Computed values

SrGa2As2 (P2/m), (210) surface
functional: DFT (r2SCAN)
E_surf: 0.48 J/m^2

4H-SZn (P63mc, hexagonal), (10-10) face
functional: DFT (r2SCAN)
E_surf: 0.64 J/m^2

orthorhombic Ga4NiTb (Cmcm, orthorhombic)
functional: DFT (r2SCAN)
formation energy per atom: -0.58 eV/atom

AgGaTe2 (I-42d)
functional: DD-RSH-CAM
computed electronic band gap from the dielectric-dependent range-separated hybrid DD-RSH-CAM: 1.54 eV
measured: band gap = 1.35 eV (chalcopyrite)

CeIrCu (Imma)
functional: DFT (r2SCAN)
V/N: 17.4 Å³ per atom

trigonal As2CaMg2 (P-3m1, trigonal), (10-12) face
functional: r2SCAN+rVV10
E_surf: 0.92 J/m^2

tetragonal HgRb2SnTe4 (I-42m, tetragonal), (110) face
functional: r2SCAN+rVV10
VBM depth below vacuum: 3.40 eV

tetragonal Nb3Si (I-4, tetragonal), (130) face
functional: DFT (r2SCAN)
work function Φ: 4.09 eV

cubic AlCLa3 (Pm-3m, cubic), (110) face
functional: r2SCAN+rVV10
work function Φ: 2.17 eV

trigonal MgO5Zn4 (P3m1, trigonal), (10-11) face
functional: r2SCAN+rVV10
remark: may be polar
E_surf: 1.58 J/m^2

tetragonal TeTi2Zr (I-4, tetragonal), elements: metals
functional: DFT (r2SCAN)
minimum site-exchange energy of two unlike atoms: 0.11 eV

rhombohedral AsBiSe2Te (R3m, rhombohedral)
functional: hybrid DFT (HSE06)
computed band gap Eg: 0.69 eV